Q: What does hybrid DFT (HSE06) give for Te at the S position (Te(S)) in cubic SnS₂ [Fd3̄m] (1 of 32 replaced)?
A: The computed widest band gap in the vicinity of the Fermi level is 1.701 eV and the computed HOMO-LUMO energy gap ΔE_HL is 1.701 eV.
In experiments on undoped SnS2 (berndtite, P-3m1), the band gap is 2.1 eV.

Q: What does hybrid DFT (HSE06) give for Bi substituting for Si in WTi2C2Si [P63/mmc] (1 in 8)?
A: The substitutional energy is 1.68 eV.

Task: estimate the hybrid DFT (HSE06) result for a (110)-oriented surface of cubic NbRuNiAl [F4̄3m] (thickness t = 10.7 Å).
Answer: E_vac − E_F 4.39 eV

Task: estimate the DFT (r2SCAN) result for rhombohedral Cs₄RbCuSb₂ [R3̄m].
Answer: cell parameter a 6.453 angstrom and c-axis lattice parameter 29.43 angstrom

Q: What does r2SCAN0 give for orthorhombic Sc₃InAl₂N₆ [Pmmm]?
A: The computed widest band gap in the vicinity of the Fermi level is 2.897 eV and the computed HOMO-LUMO energy gap ΔE_HL is 2.897 eV.

Task: estimate the HISS result for a neutral Au vacancy (V(Au)) (next to 6 Bi and 2 Rh) in monoclinic RhAu₂Bi₄ [C2/m] (simulation box of 28 atoms).
Answer: D(E) averaged from about 0.4 eV below to about 0.4 eV above E_F 0.383 states/eV per atom

Task: estimate the hybrid DFT (HSE06) result for a (001)-oriented surface of tetragonal ScAu₄ [I4/m] (thickness t = 4.0 Å).
Answer: D(E) averaged from about 0.2 eV below to about 0.2 eV above E_F 0.438 states/eV per atom

Task: estimate the hybrid DFT (HSE06) result for a (101)-oriented surface of tetragonal CaLa₄Au₅ [P4/mmm] (thickness t = 10.8 Å).
Answer: D(E) averaged from about 0.2 eV below to about 0.2 eV above E_F 0.631 states/eV per atom

Q: What does rev-vdW-DF2 give for a (110)-oriented surface of orthorhombic La₂STe₂ [Cmc2₁] (thickness t = 8.7 Å)?
A: The computed band gap is 1.02 eV.

Q: What does DFT (r2SCAN) give for the (11-20) surface of TiCu2Al4 [R3m] (4.2 Å film)?
A: The average nearest-neighbor distance is 2.569 angstrom, the film thickness measured between the outermost atomic centers is 2.854 angstrom and the shortest interatomic distance is 2.348 angstrom.

Task: estimate the GAM result for a (100)-oriented surface of orthorhombic Y₃IrO [Cmcm] (thickness t = 7.3 Å).
Answer: E_vac − E_F 3.08 eV

Q: What does PET-OMat-S (machine-learned potential) give for orthorhombic NiAuSn₈Sb₁₀ [Cmmm]?
A: The ΔH_f is 0.03 eV per atom.

Task: estimate the DFT-PBEsol result for monoclinic Lu₄AlGa₃C₄ [Cm].
Answer: isotropic aggregate V_P 5.041 km s⁻¹, v_t (polycrystal) 3.114 km s⁻¹ and Debye temperature derived from elastic moduli 417.3 K

Task: estimate the r2SCAN+D3(BJ) result for Nb at the Ge position (Nb(Ge)) in rutile GeO₂ [P4₂/mnm] (1 of 8 replaced).
Answer: substitutional energy -1.94 eV

Q: What does HSE06+D3 give for a two-dimensional crystal of monoclinic InBr₃ [C2/m] (2-layer)?
A: The electron affinity χ is 4.07 eV.

Task: estimate the WC result for a (010)-oriented surface of monoclinic Sn₂Ge₃S₂Se₃ [Cm] (thickness t = 5.9 Å).
Answer: electron affinity χ 4.00 eV